Computed values

With r2SCAN, we obtain for Ni substituting for Sc at the coincidence interface of Al3Sc(111) with O-terminated α-quartz SiO2(0001) (substituting for Sc 3.0 Å from the interface plane, one solute atom per 0.87 nm², matched at 3:4 surface cells, rotated by 30°, SiO2 strained by 1.7% and 1.7%) (remark: not checked against measurements; an idealized interface, with no sites tried inside the SiO2; the partner has distorted; a lower structure may exist) a segregation energy relative to a substitutional site in bulk Al3Sc (negative = favorable segregation) of -0.82 eV.

With r2SCAN, we obtain for a cubic SrO(210) slab (Fm-3m) (16.2 Å slab model cleaved along a stepped path, 5.16 Å by 11.54 Å cell, Sr atom 2.13 Å deeper than the atom nearest the vacuum) (remark: may depend on the slab's thickness) a net Bader charge of 1.52 e and a shortest strontium-oxygen distance of 2.389 angstrom.

With harmonic transition-state theory on optB88-vdW//rev-vdW-DF2, we obtain for SiH4* → SiH3* + H* over Si-terminated Mo3Si(110) in the presence of 3.0 CO per nm² (1.35 nm² surface supercell) (remark: the same calculation in rev-vdW-DF2 missed its lab check on clean surfaces' barriers) a log10 of the rate constant of the forward reaction in s⁻¹ at 200 °C of 11.1, a log10 of the rate constant of the forward reaction in s⁻¹ at 300 °C of 11.5, a log10 of the rate constant of the forward reaction in s⁻¹ at 400 °C of 11.9, a log10 of the reverse rate coefficient in s⁻¹ per surface site at 300 °C, for unit coverages of the reacting species of 13.1 and a common logarithm of the reaction probability per surface collision from the gas phase at 300 °C, layer blocking not included of 0.0.

Calculations on an O atom (bonded to 3 In and 1 Ga; 3.03 Å from the defect) at an O vacancy holding one H (charge -1; as H on metal; the missing O was bonded to 1 In, 1 Ga and 1 Zn; nearest metals Ga at 1.6 Å, In at 1.9 Å, Zn at 1.9 Å, Ga at 3.2 Å and In at 3.5 Å) in melt-quenched amorphous InGaZnO4 (quench rate 3 K/ps) with r2SCAN (remark: not checked against measurements; a learned potential made the glass; metals trap two of the electrons, and in HSE06 such forms are almost never as stable as charge +1; includes a lasting rearrangement of the glass; without the cell's charged background, about 0.2 eV higher per unit of positive charge; with the core hole its sign may differ) yield an initial-state O 1s core-level binding energy shift relative to the O average in the defect-free film of -0.21 eV and a change in the atom's initial-state O 1s binding energy on introducing the defect of 0.00 eV.

With HSE06 on r2SCAN geometries, we obtain for an O atom (bonded to 3 Ga; 2.92 Å from the defect) at an O vacancy holding two H (charge 0; as two H on metals; the missing O was bonded to 3 Ga; nearest metals Ga at 1.7 Å, Ga at 2.1 Å, Ga at 2.9 Å, Ga at 3.2 Å and Ga at 3.5 Å) in glassy Ga2O3 (remark: such values missed their lab check; a learned potential made the glass) a ¹⁷O QCC (C_Q) of 5.79 MHz.

With r2SCAN, we obtain for AlN held in the flat h-BN-type structure with 16.7% cation substitution by yttrium arranged as complete [0001] columns (Al40Y8N48 supercell, zero stress) (remark: the same calculation in HSE06 missed its lab check) a calculated band gap E_g (counting any defect levels) of 2.05 eV.

Calculations on the etch step (*Cl)(*PCl)GaCl2 → the surface without it + GaCl3(g) (GaCl3 leaving; once the site has reacted with 3 Cl2) on clean (110) surface of GaP (surface unit cell of 1.25 nm²) with RPBE//r2SCAN+rVV10 (remark: not checked against measurements; no saddle was found) yield an activation barrier of -0.10 eV and an effective activation energy E_a,eff (largest uphill climb from any state to a later one, desorption included) of 0.00 eV.

Calculations on (111) cleavage through a layer of substitutional Ag on Cu sites in cubic Cu (Fm-3m) (9.04 Ag atoms/nm² (1 per 2 primitive surface cells), charge-neutral supercell, cleaved between atomic layers 2.06 Å apart) with RPBE on rescaled r2SCAN geometries (remark: not checked against measurements) yield an ideal work of separation to form two relaxed surfaces of 1.657 J/m^2.

With transition-state theory on r2SCAN+rVV10, we obtain for the reaction Mg(C5H5)2(g) + H* → MgC5H5* + C5H6(g) (exchange with a surface group; the molecule's C atom bonds to the surface group's H atom, and the rest of the molecule stays on the surface) at a surface N atom on H-covered AlN(000-1) (H on three top atoms in four, 1.00 nm² cell) (remark: not checked against measurements; crowded by its periodic images) a log10 of the rate constant in s⁻¹ from the adsorbed state at 1100 °C of 8.7, a log10 of the rate constant in s⁻¹ from the adsorbed state at 1350 °C of 9.5 and a log10 of the rate constant in s⁻¹ from the adsorbed state at 1600 °C of 10.0.

Calculations on the intermediate in the aqueous oxidation of the Si-Si bond of Si(OH)3-Si(SiH3)2GeH3 (a cluster model of SiGe) by H2O2 (3 further explicit waters, etchant at 1 mol/L, multistep oxidation; at this point: adduct) with ωB97M-V/SMD//B3LYP-D4 yield a Wiberg bond index (WBI) for the Si-Si bond to the departing group of 0.80, an IAO-derived charge of the silicon center of 1.56 e and a q_IAO(leaving Si) of -0.22 e.

Calculations on a Zn atom (bonded to 4 O; 2.89 Å from the defect) at interstitial H (charge -1; as a hydroxyl; nearest metals Ga at 2.2 Å, Ga at 2.5 Å, Zn at 2.6 Å, Zn at 2.6 Å and Zn at 2.9 Å) in gallium zinc oxide (amorphous, 1 Ga per 5 Zn) with LAK on r2SCAN geometries (remark: such values missed their lab check; a learned potential made the glass; it may ionize in a larger cell; metals trap two of the electrons, and in HSE06 such forms are almost never as stable as charge +1) yield a ⁶⁷Zn C_Q of -20.9 MHz.

Calculations on the reaction O-H* + Ga2Cl6 → O-Ga2Cl5* + HCl (first ligand exchange) on OH-terminated α-Al2O3(0001) with a bridging-OH coverage of 15.3 per nm² (surface cell area 1.37 nm²) with RPBE//r2SCAN+rVV10 (remark: r2SCAN+rVV10 missed its lab check on barriers; a barrierless path may exist; a higher saddle may lie on the way; other bonds change too) yield an activation energy of the reverse reaction starting from the adsorbed products of 0.60 eV.

Calculations on a single Ag adatom on Mo(110) under 3% of biaxial compression with transition-state theory on RPBE with r2SCAN+rVV10's prefactor (remark: not checked against measurements; only a scale, as the barrier is under 3 kT) yield an adatom hop rate per path along the easy diffusion direction at 250 °C of 4.1e+10 s⁻¹ and an adatom hop rate per path along the easy diffusion direction at 400 °C of 7.8e+10 s⁻¹.

With r2SCAN+rVV10, we obtain for intralayer Mo interstitial in free-standing monolayer 2H-WS2 a preferred charge state when the Fermi level lies at the middle of the band gap of 0.00 e.

With r2SCAN on HSE06 geometries, we obtain for an interstitial H atom paired with a La-on-Zr substitution (H_i–La_Zr) in HfZrO4 (Pc) (spin-1/2 center of approximate C1 symmetry in the -1 charge state, polar o-phase, Hf and Zr ordered on alternate (001) planes) (remark: this charge is never the stable one) a sum of H atomic spin populations of 0.01 electrons, a sum of Hf atomic spin populations of 0.12 electrons, a sum of La atomic spin populations of 0.00 electrons, a sum of O atomic spin populations of 0.29 electrons and a sum of Zr atomic spin populations of 0.58 electrons.

Calculations on wet etching of the Si-C bond of SiF3-CH=CH2 by OH⁻ (cluster for a low-k film before or after plasma treatment) (explicit solvation by 3 further H2O, 1 mol dm⁻³ etchant, by an associative mechanism) with PBE0-D3(BJ)/SMD//B3LYP-D4 (remark: this method missed its lab check) yield a Gibbs free energy of activation ΔG‡ at 25 °C for the greatest climb from the reactants or any previously reached minimum of 124.8 kJ/mol and a log10 of the Eyring rate constant per bond (s⁻¹) at 25 °C and 1 M etchant of -9.1.

With HSE06 on r2SCAN geometries, we obtain for Co_i in amorphous In2O3 (E_F − E_VBM = E_g/2) (remark: not checked against measurements; a learned potential made the glass) an energetically favoured charge state of 3 e.

With PBEsol ΔSCF on r2SCAN+rVV10 geometries, we obtain for a C atom (bonded to 3 H and C; 1.9 Å above the adsorbate-free surface's top heavy atom; one of 2 alike) of intact adsorbed AlEt3 on bare monoclinic ZrO2(-111) (coverage 0.75 per nm²) (remark: not checked against measurements) a ΔE_B(C 1s) relative to C bound to 3 H and C in the free Al(C2H5)3 molecule of -0.78 eV.

Calculations on an O vacancy with added H near the interface of amorphous La2O3 on amorphous SiO2 (3.1 Å into the amorphous La2O3 from interface 1) with r2SCAN (remark: one site in one model; the passivant doesn't stay bonded at the defect; this method missed its lab check) yield an O-H bond distance, charge state +3 of 0.995 angstrom, a harmonic ν(O-H) at charge state +3 of 3109 cm-1, an anharmonic ν(O-H), q = +3 of 2700 cm-1, a harmonic O-D bond-stretching wavenumber, charge state q = +3 of 2263 cm-1 and an O-D local vibrational mode (LVM) frequency with anharmonic correction, charge state +3 of 2054 cm-1.

Calculations on an O atom (bonded to 3 In; 3.43 Å from the defect) at an O vacancy holding one H (charge +1; as H on metal; the missing O was bonded to 3 In; nearest metals In at 2.1 Å, In at 2.3 Å, In at 2.4 Å, Zn at 3.1 Å and In at 3.8 Å) in indium zinc oxide (amorphous, 5 In per 1 Zn) with r2SCAN (remark: such values missed their lab check; a learned potential made the glass) yield a ¹⁷O QCC (C_Q) of 4.29 MHz and a η (EFG) of 0.43.

Calculations on a Sn-on-Ti substitution (Sn_Ti) in cubic TiC (Fm-3m) (chemical potentials bounded by the elemental phases or spontaneous vacancy formation, competing compounds not considered) with PBEsol on r2SCAN geometries (remark: not checked against measurements) yield a heat of solution of bulk tin at the Ti-rich limit of 5.40 eV and a heat of solution of bulk tin at the C-rich limit of 4.73 eV.

With PBEsol on HSE06 geometries, we obtain for a vacancy of B in h-BN (P63/mmc) (at the measured lattice, charge 0, spin 1/2, about C2v symmetry, nucleus: N with 2 B at 1.40 to 1.41 Å, with the most spin, mean of 2 alike) (remark: may be spin-contaminated) a ¹⁴N isotropic hyperfine coupling constant of 55.2 MHz, a ¹⁴N dipolar HFCC A_dip (A∥ = A_iso + 2A_dip) of 32.2 MHz, a ¹⁴N NQCC of 4.27 MHz and an integrated spin magnetization in the atom's Voronoi volume of 0.662 electrons.

Calculations on a surface Zn atom (bonded to 3 O, and to O of the adsorbate; 1.2 Å below the adsorbate-free surface's top heavy atom) beside reacted iPrOH (split into C3H7O (on Zn) and H (on O)) on hydroxylated wurtzite ZnO(0001), with 5.6 bridging OH per nm² (coverage 0.92 per nm²) with PBEsol ΔSCF on r2SCAN+rVV10 geometries (remark: the slab has an unscreened polarization field; the slab's own field lowers the top's lines by roughly 0.2 eV against the substrate's; other products may be lower) yield a Zn 2p3/2 relative binding energy (substrate line set to zero) of 0.10 eV.

Calculations on an MFM capacitor at 0 V (ferroelectric: tetragonal P4mm PbZr0.5Ti0.5O3 (001), both electrodes: Pd (001)) (17 cation planes, (Zr,Ti)O2 outer planes, ordered alloy, electrodes of fcc Pd strained to the film lattice, abrupt interfaces and one polar domain) with TASK on r2SCAN+rVV10 geometries (remark: not checked against measurements; sensitive to spin) yield an E_⊥ in the film (normal to the film plane, negative if opposing P) of -4.1 MV/cm.

With HSE06, we obtain for a Si atom (bonded to 4 N at 1.71 to 1.78 Å; 3.4 Å from the defect's centre; 3.2 Å into the amorphous Si3N4 from the interface at the N face (000-1) of GaN) at an N vacancy (charge +3; 4.0 Å into the amorphous Si3N4 from the interface at the N face (000-1) of GaN) in a stack of Si3N4 on the polar faces of GaN (remark: one small model of the interface) a Si IAO charge (ground state) of 1.44 e.

Calculations on a Ga atom (bonded to 1 H at 1.54 Å, 1 O at 1.86 Å and 2 Sb at 2.72 to 2.77 Å; 0.2 Å into the GaSb from the interface) in a stack of Al2O3/GaSb(001) stack (Ga-terminated substrate) with r2SCAN ΔSCF on HSE06 geometries (remark: atoms' shifts narrowly missed their lab check; one small model of the interface) yield a Ga 2p core-level shift with respect to the mean binding energy in the GaSb interior of 0.06 eV.

Calculations on an ordered monolayer of the alkyne C12H5F17 (R-C≡CH → RCC* + ½ H2, R = 1H,1H,2H,2H-perfluorodecyl) on unmodified silver (111) (areal density 3.47 nm⁻², 1-molecule supercell) with r2SCAN+rVV10 on rev-vdW-DF2 geometries (remark: not checked against measurements) yield an average reaction energy per adsorbate (uncoated surface and gas as reference, negative = favourable) of -1.14 eV and a WF of the uncoated surface of 4.51 eV.

Calculations on InP (F-43m) with N on 6.25% of the P sites (1.2×10²¹ cm⁻³) (periodic array of neutral dopants, at the undoped r2SCAN+rVV10 lattice, no spin-orbit coupling) with r2SCAN (remark: not checked against measurements) yield a host-core-aligned shift of the valence band maximum (VBM) with doping of -0.053 eV, a retained spectral weight at the valence band maximum (VBM) of 93 %, a projection of the VBM state onto N of 3.0 %, a dopant-induced CB edge shift (host-core reference) of -0.592 eV, an unfolded spectral weight of the conduction band minimum of 78 % and a projection of the CBM state onto N of 5.3 %.

Calculations on an N atom (bonded to 2 C and Zr) of intact adsorbed ZrCp(NMe2)3 on bare W(110) (coverage 0.88 per nm²) with r2SCAN on r2SCAN+rVV10 geometries (remark: partly dissociated, with a bond stretched by over 18%) yield a ground-state Bader charge of N of -1.27 e.

With optB88-vdW//rev-vdW-DF2, we obtain for CH3 adsorbed on Al/Sc-terminated Al3Sc(111) precovered with 5.2 I per nm² (1.16 nm² cell) (remark: the same calculation in rev-vdW-DF2 missed its lab check on clean surfaces) an adsorbate binding energy (negative = attractive) of -1.88 eV and a ΔΔE_ads vs. clean surface (positive = weaker binding) of 0.27 eV.

With LAK ΔSCF on r2SCAN geometries, we obtain for an In atom (with a share of the trapped electrons; neighbours O at 2.14, 2.15 and 2.22 Å; nearest metal Zn at 2.69 Å; 3.23 Å from the defect) at an O vacancy holding one H (charge -1; as H on metal; the missing O was bonded to 2 In and 2 Zn; nearest metals Zn at 2.1 Å, Zn at 2.2 Å, In at 2.5 Å, In at 2.5 Å and In at 3.2 Å) in indium zinc oxide (amorphous, 2 In per 1 Zn) (remark: not checked against measurements; a learned potential made the glass; the structure isn't a minimum in HSE06; it may ionize in a larger cell; metals trap two of the electrons, and in HSE06 such forms are almost never as stable as charge +1; includes a lasting rearrangement of the glass; without the cell's charged background, about 0.2 eV higher per unit of positive charge) an In 3d chemical shift in binding energy, referenced to the average of all In sites in the defect-free film of -0.21 eV.

With r2SCAN, we obtain for a Se-on-S substitution paired with a N-on-S substitution (Se_S–N_S) in 2H-MoS2 (P63/mmc) (2H polytype, at the measured lattice, charge 0, C1 symmetry, local vibrational mode: the 3rd highest of 4) a harmonic wavenumber shift Δν for ¹⁵N-for-¹⁴N substitution at the defect's nitrogen atom of -17.4 cm-1.